Simulation summary

Task: estimate the r2SCAN result for GdRh5H3 (P-6m2).
Answer: mean atomic volume 12 Å^3/atom

Q: What does r2SCAN give for Sr₂NiRhO₆ (Fm3̄m)?
A: The mean atomic volume is 12 Å^3/atom.

Q: What does DD-r2SCANH with spin-orbit coupling give for Ca₄Cu₃Zn₂P₅ (P6₃/mmc)?
A: The calculated electronic band gap is 0.5 eV.

Q: What does r2SCAN give for Rb₂HfZr₃O₉ (R3m)?
A: The density is 5.50 g/cm3, the decomposition energy (negative if stable) is 45 meV per atom and the cohesive energy E_c is 6.66 eV atom⁻¹.

Q: What does r2SCAN+rVV10 give for CuZnI₃ (Cm)?
A: The calculated min. direct gap is 2.08 eV.

Q: What does HSE06 give for LiZrNF₂ (P3m1)?
A: The calculated min. direct gap is 4.93 eV.

Q: What does r2SCAN give for BaGaRuO₅ (C2/c)?
A: The formation energy per atom is -2.0 eV atom⁻¹.

Task: estimate the a learned potential, which relaxed it where DFT didn't result for MgMn₆Zn₂Sn₄ (P6/mmm).
Answer: MLIP-optimized volume 17.46 Å^3/atom, formation energy ΔE_f predicted by a machine-learned interatomic potential (MLIP) for its own relaxed structure -0.029 eV atom⁻¹ and MLIP E_hull (MLIP-relaxed structure) 55 meV per atom